CHGNet 0.3.0 (machine-learned potential) predicts that a two-dimensional crystal of Br1 C2 I1 Y2 (-1% uniaxial strain along a shortest lattice vector) has an E(ε) − E(0) of 0.202 meV atom⁻¹ and a 2D uniaxial stress σ (positive in tension) of -0.286 N/m. GGA-PBE predicts that trigonal Ga2 N4 Nb1 Ta1 in #156 (P3m1 order with 20% unlike pairs) has a ρ_calc of 7.511 g/cm^3 and a mean nearest-neighbour distance of 2.131 Å.